Q: What does r²SCAN+rVV10 give for an unsupported ZnO(100) film (NaCl structure, Fm-3m, 8 cation layers) (2×2 cell, with 2 HF taken up on each face per 36 Å² cell) (remark: not checked against measurements)?
A: The (d_1,2 − d_bulk)/d_bulk for cation planes numbered from the surface (mean over both sides of the slab) is 26.1 %, the (d_2,3 − d_bulk)/d_bulk for cation planes numbered from the surface (mean over both sides of the slab) is 0.3 %, the (d_3,4 − d_bulk)/d_bulk for cation planes numbered from the surface (mean over both sides of the slab) is -0.1 % and the (d_4,5 − d_bulk)/d_bulk for cation planes numbered from the surface (mean over both sides of the slab) is 0.1 %.

Task: estimate the r²SCAN+rVV10 result for a free-standing (0001) film of 10 cation layers cut from wurtzite (P63mc) GaN (2×2 cell, with 3 × (OH⁻ added on the positive face and H⁺ added on the negative face) per 35 Å² cell) (remark: not checked against measurements).
Answer: bulk-referenced out-of-plane strain between cation planes 1 and 2 (labeled from the face with positive bound polarization charge) 8.4 %, bulk-referenced out-of-plane strain between cation planes 2 and 3 (labeled from the face with positive bound polarization charge) -0.3 %, bulk-referenced out-of-plane strain between cation planes 3 and 4 (labeled from the face with positive bound polarization charge) 0.0 %, bulk-referenced out-of-plane strain between cation planes 4 and 5 (labeled from the face with positive bound polarization charge) 0.0 % and bulk-referenced out-of-plane strain between cation planes 5 and 6 (labeled from the face with positive bound polarization charge) -0.1 %

Task: estimate the r²SCAN+rVV10 result for a free-standing (100) slab of nonpolar orthorhombic (Pbcn) ZrO2 with 6 cation layers (indexed on a 5.0 × 5.6 × 5.2 Å cell, bare) (remark: this method missed its lab check; the Pbcn crystal isn't quite a minimum; it may have no barrier to the lower form; only metastable).
Answer: (d_1,2 − d_bulk)/d_bulk for cation planes numbered from the surface (mean over both sides of the slab) -1.6 %, (d_2,3 − d_bulk)/d_bulk for cation planes numbered from the surface (mean over both sides of the slab) 1.2 % and (d_3,4 − d_bulk)/d_bulk for cation planes numbered from the surface (mean over both sides of the slab) 0.1 %